Calculated properties

compound & space group & method & remark & result \\
\hline
WTiSiN & Pmm2 & DFT-r2SCAN & - & ρ(300 K) 33.5 μΩ·cm \\
Fr₂NbSeBr₅ & I4mm & DFT-HSE06 & - & volume per atom 38.6 Å3/atom \\
Ba₂IrBiO₆ & P1̄ & DFT-PBEsol & - & average DOS within approximately ±0.2 eV of the Fermi level 0.459 states/eV per atom; spin polarisation of the electronic states near the Fermi level -71.88 %; max. atomic spin moment ms 0.913 Bohr magnetons \\
Sn₂GePb₅ & R3m & DFT-r2SCAN & without LO-TO splitting & top zone-centre optical mode 179 cm⁻¹ \\